Simulation summary

Compound & System & Theory & Remark & Bond length averaged over the stretching bonds [Å] \\
\hline
otherwise hydrogen-terminated Si(110) surface & band of the antisymmetric Ge-H stretch of GeH3 bonded to Ge (one mode per cell) at the reacting site after the step Ge2H6(g) → GeH3* + GeH3* (at two bonded surface atoms (bare Si and bare Ge)), cell area 1.3 nm² & GGA-PBEsol & the product may have lower forms & 1.539 \\